| Formula | Symmetry | System | Functional | Remark | Result |
|---|---|---|---|---|---|
| ZrO2:(La,Nb) in the polar Pca2₁ phase, on 6.25% and 6.25% of cation sites respectively | - | in-plane lattice fixed to the polar phase's (001) plane at 0% biaxial strain, most stable orientation of this phase, one Zr28La2Nb2O64 special quasirandom structure | r2SCAN | not checked against measurements | energy relative to the polar orthorhombic Pca2_1 film 0.0 meV per formula unit |
| RhSi | Pnma, #62 | lithium on the rhodium site | RPBE on r2SCAN geometries | not checked against measurements | solution energy of Li relative to bulk Li and bulk Rh 1.55 eV |
| reaction SiH3N(CH3)2* → SiH2N(CH3)2* + H* on Ni-terminated δ-Ni2Si(100) (axes b < a < c) precovered with 2.9 PF3 per nm² | - | 1.05 nm² surface supercell | rev-vdW-DF2 | this method missed its lab check on clean surfaces' barriers; the layer rearranges into a higher form than its reference, and a lower one may exist; an adsorbed state may be short-lived; it may split as it lands | transition-state energy relative to the adsorbed reactant 0.13 eV |
| Cu | Fm-3m | Co-Co pair (Co on Cu's site), 108-site supercell, 3.58 Å apart, on lattice sites 3.57 Å apart, sharing 4 host neighbours, parallel moments | r2SCAN | this method missed its lab check on indium's pairs in Cu and Ag; a lower filling of the d orbitals may be missing | Eb (positive if bound) 0.019 eV |
| W | Im-3m, #229 | ordered Nb-for-W substitution (1 per 16 W sites), neutral W15Nb supercell, space group Pm-3m | PBEsol | - | average lattice parameter a referred to the host unit cell 3.160 Å |
| alpha-Al2O3 | - | vanadium on the aluminum site, charge 0, spin 1, about C3 symmetry, nucleus: Al with 6 O at 1.85 to 1.97 Å, 2.81 Å from the atom with the most spin, mean of 3 alike | r2SCAN on HSE06 geometries | the isotropic part lacks core polarization | isotropic ²⁷Al HFCC 2.85 MHz; ²⁷Al dipolar hyperfine coupling b (A∥ = a_iso + 2b) 0.84 MHz |
| hydroxylated monoclinic HfO2(001) (bridging OH density 7.6 nm⁻²) | - | band of the antisymmetric Hf-O stretch of O bonded to two Hf and Mo (mixed with the antisymmetric Mo-O stretch of O bonded to two Hf and Mo; the higher in wavenumber of 2 such; one mode per cell) at the reacting site after the step O-H* + O-MoO2Cl* → (O)2MoO2* + HCl (earlier: MoO2Cl2 binds at O-H and loses Cl as HCl), 1.1 nm² supercell | r2SCAN+rVV10 | such values missed their lab check in r2SCAN+rVV10; the product may have lower forms | harmonic normal-mode frequency 655 cm^-1; harmonic wavenumber with deuterium substituted for hydrogen 663 cm^-1 |
| prereaction complex for gas-phase formation of SiH(OH)3 and CH4 from SiH(CH3)(OH)2 and H2O by protonolysis | - | multiplicity: singlet | r2SCAN-D4//ωB97X-D3(BJ) | not checked against measurements | ΔH(298 K) relative to separated reactants -27.8 kJ/mol |
| Ru | P63/mmc, #194 | random substitution of ruthenium by tungsten, 3.1 defects per 100 lattice sites | LDA on PBEsol geometries | - | electronic density of states at the Fermi energy, N(EF) 0.83 states/(eV atom) |
| HfOF2 (amorphous) | - | ligand transfer F* + SiCl2(CH3)2 → Cl* + SiFCl(CH3)2, which hands Cl to a top Hf atom (originally bonded to 6 F), surface unit cell of 1.39 nm² | ωB97M-V//r2SCAN+rVV10 | not checked against measurements; one site of one small amorphous model | E_ads before reaction (negative = bound) -0.90 eV; net reaction energy including product desorption, relative to the separated reactants -0.20 eV; reaction energy with products still adsorbed, relative to the separated reactants -0.79 eV; desorption energy (E_des) of the gas-phase product 0.58 eV |
| one C atom on free-standing graphene with a trivacancy | - | - | r2SCAN+rVV10 | r2SCAN+rVV10 missed the one such barrier measured; the atom falls into the opening, which then holds it; a hop in from further out wasn't calculated; leaving the opening costs more; changing places with one of the sheet's atoms may be far easier | energy barrier for passing through the sheet from the landing site 0.00 eV |
| α-cristobalite SiO2(101) with 4.9 single silanols per nm² | - | reaction O-SiCl3* + OH → O-SiCl2(OH)* + Cl (ligand's substitution by a radical; following O-H* + SiCl4 → O-SiCl3* + HCl; the grafted Si is bonded to one O of the surface), 1.63 nm² cell | transition-state theory on HSE06-D3(BJ)//r2SCAN+rVV10 with a CCSD(T) cluster correction | not checked against measurements; a barrierless path may exist; a lower path may exist | log10 reaction rate (s⁻¹ per free site, from the gas, 1 Torr, 100 °C) -0.2; log10 reaction rate (s⁻¹ per free site, from the gas, 1 Torr, 200 °C) 0.5; log10 reaction rate (s⁻¹ per free site, from the gas, 1 Torr, 300 °C) 0.9; log10 reaction rate (s⁻¹ per free site, from the gas, 1 Torr, 400 °C) 1.2 |
| first transition state for W-O bond cleavage by F⁻ in the WO3 cluster model WO2(OH)-OWO2OH in water | - | 3 further explicit waters, etchant at 1 mol/L, a path on which the metal first binds the new group; at this point: W-F forms | ωB97M-V/SMD//B3LYP-D4 | - | Wiberg bond order between the central W and the leaving O 0.96; net atomic charge of the tungsten centre from intrinsic atomic orbitals 2.11 e; IAO charge q(O) of the leaving atom -0.82 e; Wiberg bond index of the forming W–F bond 0.05 |
| aqueous [Ru(C2H3N3)2(H2O)4]²⁺ | - | octahedral, singlet, ligand bound by 2 ring N, protonated at ring N ×2; ligand, in any protonation state: 1,2,4-triazole | B3LYP-D4/C-PCM with no outer waters | - | O–H bond length for the most positively charged H 0.972 Å; ZPE 594.7 kJ/mol; CN(Ru) 6 |
| Co | P63/mmc | in uniaxial strain normal to (10-10), lateral lattice held | PBEsol | past the first instability in PBEsol | length of the most stretched Co–Co bond at 33% tensile strain 3.086 Å; length of the most stretched Co–Co bond at 36% tensile strain 3.144 Å |
| two P atoms substituting for neighbouring Se atoms in the same atomic plane of free-standing monolayer 2H-WSe2 | - | - | HSE06 | - | stable defect charge q (EF = midgap) -1 e; maximum stable defect charge q_max 0.00 e; minimum stable defect charge q_min -2 e |